First-principles data

Within G₀W₀@r²SCAN + r²SCAN relaxation energies, a substitutional Ag impurity at the Zn site (AgZn) in ordered Mg0.5Zn0.5O (Pmc21, no. 26) (atomically ordered alloy) (remark: less sure for a partly filled d or f shell; the host's gap may be too narrow; not converged with the cell's size; not checked against measurements) is found to have a (0/−1) acceptor level above the valence band of 2.08 eV.
Within r²SCAN+rVV10 with HSE06 band edges + a hydrogenic model with r²SCAN's band mass, a substitutional Ca impurity at the Bi site (CaBi) in tellurobismuthite (bismuth telluride) (remark: spin-orbit coupling matters here, and is left out; this method missed its lab check) is found to have a (0/−1) acceptor level above the valence band of 0.00 eV and a (0/−1) acceptor level below the conduction band of 0.84 eV.
Within r²SCAN+rVV10 with spin–orbit coupling, an adjacent Fe-on-Mo and O-on-S substitution pair in suspended monolayer 2H-MoS2 (remark: such values missed their lab check) is found to have a (+1/0) donor level above the valence band of 0.28 eV, a (+1/0) donor level below the conduction band of 1.45 eV, an ε(+1/0) vs. vacuum of -5.85 eV, a (0/−1) acceptor level above the valence band of 1.20 eV, a (0/−1) acceptor level below the conduction band of 0.53 eV and an ε(0/-1) vs. vacuum of -4.92 eV.
Within DFT-HSE06, Sn-site Pb in free-standing 1T-SnSe2 single layer (remark: such values missed their lab check) is found to have a (0/−1) acceptor level above the valence band of 1.31 eV, a (0/−1) acceptor level below the conduction band of 0.22 eV, an ε(0/-1) vs. vacuum of -5.27 eV, a (−1/−2) double acceptor level above the valence band of 1.82 eV, a (−1/−2) double acceptor level below the conduction band of -0.30 eV and an ε(-1/-2) vs. vacuum of -4.76 eV.
The complex formed by a vacancy on the Hf sublattice and a Si-on-Hf antisite (VHf–SiHf) in hafnon (hafnium silicate) (lowest formation energy configuration for each q) was studied in DFT-HSE06 (remark: not checked against measurements), where its (−1/−2) double acceptor level above the valence band equals 1.49 eV, its d(ET − EV)/dp, -1/-2 level equals 13 meV/GPa and its pressure coefficient of EC − ε(-1/-2) equals 12 meV/GPa.
Within DFT-HSE06, the complex formed by an O interstitial and a substitutional Hf impurity at the Si site (O_i–Hf_Si) in beta-silicon nitride (lowest formation energy configuration for each q) (remark: not checked against measurements) is found to have a (0/−2) transition level above the valence band of 2.32 eV, a d(ET − EV)/dp, 0/-2 level of 2 meV/GPa and a pressure coefficient of EC − ε(0/-2) of 12 meV/GPa.
Co on In's site in bixbyite In2O3 (Ia-3) (on the In site with 6 O neighbours at a mean 2.18 Å, net spin 4 μB at charge 0 and 3 μB at charge -1) was studied in HISS (remark: this method missed its lab check), where its (0/−1) acceptor level above the valence band equals 2.18 eV and its (0/−1) acceptor level below the conduction band equals 1.37 eV.
The complex formed by a H interstitial and a substitutional S impurity at the O site (H_i–S_O) in monoclinic hafnium oxide (P21/c, no. 14) (lowest formation energy configuration for each q) was studied in DFT-r2SCAN (remark: not checked against measurements), where its (+3/+1) transition level above the valence band equals 1.03 eV, its d(ET − EV)/dp, +3/+1 level equals -15 meV/GPa and its pressure coefficient of EC − ε(+3/+1) equals 21 meV/GPa.
Within rev-vdW-DF2, Y_Mo–V_Te complex in free-standing monolayer 2H-MoTe2 (remark: its spin or shape changed in this method; such values missed their lab check) is found to have a (+1/0) donor level above the valence band of -0.11 eV, a (+1/0) donor level below the conduction band of 1.21 eV, an ε(+1/0) vs. vacuum of -5.19 eV, a (0/−1) acceptor level above the valence band of 0.47 eV, a (0/−1) acceptor level below the conduction band of 0.64 eV and an ε(0/-1) vs. vacuum of -4.61 eV.
A F interstitial (F_i) in ordered In0.25Al0.75P (P-43m, no. 215) (atomically ordered alloy) was studied in r²SCAN with HSE06 band edges (remark: a lower state may be missing; the host's gap may be too narrow), where its (+1/−1) transition level above the valence band equals 0.51 eV and its (+1/−1) transition level below the conduction band equals 1.89 eV.
As on Si's site next to Zr on Si's site in α-quartz SiO2 (P3221) (net spin 0 μB at charge +1 and 1 μB at charge 0) was studied in DFT-r2SCAN (remark: one charge is never the lowest (negative U); this method missed its lab check), where its (+1/0) donor level above the valence band equals 3.28 eV and its (+1/0) donor level below the conduction band equals 3.33 eV.
Within DD-r²SCAN, the complex formed by a native Ga interstitial and a substitutional P impurity at the N site (Ga_i–P_N) in wurtzite gallium nitride (P63mc, no. 186) (total magnetic moment 0 μB for q = +3 and 1 μB for q = +2, metastable configuration at q = +3) (remark: one charge is never the lowest (negative U)) is found to have a (+3/+2) triple donor level above the valence band of 2.03 eV and a (+3/+2) triple donor level below the conduction band of 1.66 eV.
Ir on Ga's site in GaAl7N8 (Cm) (an ordered alloy) was studied in G₀W₀@r²SCAN + r²SCAN relaxation energies (remark: spin-orbit coupling matters here, and is left out; less sure for a partly filled d or f shell; the host's gap may be too narrow; not converged with the cell's size; not checked against measurements), where its (+2/+1) double donor level above the valence band equals 1.77 eV.
Ta_i in a-SiN:H ([H] = 20 at.%) (ground-state site in each structural model, averaged over models) was studied in DFT-r2SCAN (remark: not checked against measurements; the glass is a bond-switching model; the guest binds to a flaw of the glass in some cells), where its (+4/+2) transition level above the valence band equals 0.53 eV.
A substitutional Fe impurity at the In site (FeIn) in ordered In0.5Al0.5P (P-4m2, no. 115) was studied in r²SCAN with HSE06 band edges (remark: less sure for a partly filled d or f shell; this method missed its lab check), where its (0/−1) acceptor level above the valence band equals 1.12 eV and its (0/−1) acceptor level below the conduction band equals 1.14 eV.
an extra Ir atom in amorphous SiO2 of low density (mean over cells' lowest sites) was studied in PBEsol on r²SCAN geometries (remark: not checked against measurements; the glass is a bond-switching model), where its (+2/+1) double donor level above the valence band equals 0.62 eV, its (+1/0) donor level above the valence band equals 1.73 eV and its (0/−1) acceptor level above the valence band equals 3.72 eV.